Computed values

[r²SCAN] a-InGaZnO4 model prepared by cooling at 3 K/ps, O atom (bonded to 2 Ga and 2 Zn; 2.72 Å from the defect) at an O vacancy holding one H (charge -1; as H on metal; the missing O was bonded to 2 In, 1 Ga and 1 Zn; nearest metals Zn at 1.7 Å, Ga at 1.7 Å, In at 2.0 Å, In at 2.3 Å and Zn at 3.2 Å) (remark: not checked against measurements; a learned potential made the glass; it may ionize in a larger cell; metals trap two of the electrons, and in HSE06 such forms are almost never as stable as charge +1; without the cell's charged background, about 0.2 eV higher per unit of positive charge; with the core hole its sign may differ): initial-state O 1s binding-energy shift (relative to its element's mean in the defect-free film) = 0.35 eV, initial-state O 1s binding-energy shift (relative to the same atom without the defect) = -0.07 eV
[a mean-field microkinetic model on optB88-vdW//rev-vdW-DF2 (worse than guessing on published processes)] thermal ALD of Ir on Ir(211) from IrCp(CO)2, then O3, then H2, doses: 10 Pa for 2 s then 100 Pa for 10 s then 100 Pa for 10 s, with 5 s purges (remark: this model missed its lab check; every site acts as a step edge in the model; the precursor already loosens a ligand as it lands; the model has no sink for the precursor's carbon, so any that stays limits growth): lowest temperature of the ALD window (scanned from 50 to 400 °C) = 50 °C
[r²SCAN + T-matrix and Boltzmann transport] hexagonal gallium mononitride, Cl_N, charge +2, no free-carrier scattering, 1e20 defects/cm³ (remark: this method missed its lab check on dopants that give free carriers; the defect's scattering is probably a little low): mean phonon-defect scattering rate from the force-constant change alone (1 THz) = 0.054 ns⁻¹, mean phonon-defect scattering rate from the force-constant change alone (1.5 THz) = 0.31 ns⁻¹, mean phonon-defect scattering rate from the force-constant change alone (2 THz) = 1.2 ns⁻¹, mean phonon-defect scattering rate from the force-constant change alone (3 THz) = 30 ns⁻¹, mean phonon-defect scattering rate from the force-constant change alone (4 THz) = 88 ns⁻¹, mean phonon-defect scattering rate from the force-constant change alone (6 THz) = 70 ns⁻¹
[GGA-PBEsol] hydroxylated (-111) face of monoclinic-phase HfO2 with singly coordinated OH at 2.3 nm⁻² and bridging OH at 2.3 nm⁻², band of the bend of OH bonded to two Hf (the higher in wavenumber of 2 such; 3 modes per cell) at the reacting site before the step O-H* + HfI4 → O-HfI3* + HI, 1.3 nm² cell (remark: not checked against measurements): infrared intensity (per cell, field normal to the surface) = 0.0 km/mol
[ωB97M-V//PBE0-D3(BJ)] gaseous Pd(allyl)2: ground-state spin multiplicity = 1
[GGA-PBEsol] (In, Y)-codoped w-AlN with In on 12.5% and Y on 12.5% of cation sites, stress-free, one quasi-random Al36In6Y6N48 cell (remark: the same calculation in r2SCAN+rVV10 missed its lab check): electromechanical coupling kt² = 9.5 %
[scalar-relativistic r²SCAN] isolated neutral B–N diatomic system, lowest electronic state found, spin-unrestricted: net number of unpaired spins (0.05 Å apart) = 0.00, net number of unpaired spins (0.125 Å apart) = 2, net number of unpaired spins (0.2 Å apart) = 0.00, net number of unpaired spins (0.25 Å apart) = 0.00, net number of unpaired spins (0.3 Å apart) = 0.00, net number of unpaired spins (0.35 Å apart) = 0.00
[RPBE//rev-vdW-DF2] reaction Rh(EtCp)(chd)* → Rh(cyclo[C(CHCH3)CHCHCHCH])(chd)* + H* on Rh(111) precovered with 10.2 H per nm², 1.57 nm² cell, chd: 1,3-cyclohexadiene: energy of the transition state less that on the clean surface, both relative to the gas = 0.27 eV
[LDA] w-AlN with 25% Y on the cation sublattice, ordered as complete columns parallel to c, stress-free, Al36Y12N48 cell, uniform polarization reversal through the layered hexagonal structure (remark: the same calculation in r2SCAN+rVV10 missed its lab check; real films switch at far lower fields): intrinsic coercive field from the path's steepest slope (forward) = 28.3 MV/cm, intrinsic coercive field from the path's steepest slope (backward) = 28.3 MV/cm
[optB88-vdW//PBE0-D3(BJ)] the gas-phase reaction CF3CHO → CF3CO + H (remark: not checked against measurements): reaction enthalpy at 298 K = 375.5 kJ/mol
[r²SCAN] amorphous In-Zn-O with In:Zn = 2:1, In atom (neighbours O at 2.12, 2.14, 2.16 and 2.17 Å; nearest metal In at 3.04 Å; 4.9 Å from the defect) with the most spin in its sphere at an O vacancy holding one H (charge 0; as H on metal; the missing O was bonded to 4 In; nearest metals In at 2.0 Å, In at 2.2 Å, In at 2.2 Å, In at 2.7 Å and Zn at 3.6 Å) (remark: a learned potential made the glass; it may ionize in a larger cell; this form is never the stable one in HSE06): net s spin on the atom (in its PAW sphere) = 0.066 electrons, net p spin on the atom (in its PAW sphere) = 0.047 electrons, net d spin on the atom (in its PAW sphere) = 0.008 electrons
[LDA] polar Pca2₁ phase of ZrO2 with 12.5 cat.% Te, stress-free, one quasi-random Zr28Te4O64 cell (remark: not checked against measurements): lattice constant a = 5.263 Å, lattice constant b = 5.046 Å, lattice constant c = 5.045 Å